Li3AuRe4O8F16 (Pmm2) was studied in hybrid DFT (HSE06), where its calculated Eg^SOC equals 1.48 eV. ScGa6AlO12 (R3) was studied in hybrid DFT (HSE06), where its calculated Eg^SOC equals 5.11 eV. Within hybrid DFT (HSE06), AlGe6VO16 (Pmmm) is found to have a calculated Eg^SOC of 2.38 eV. Within hybrid DFT (HSE06), PbGe13O28 (Cmmm) is found to have a calculated Eg^SOC of 3.03 eV.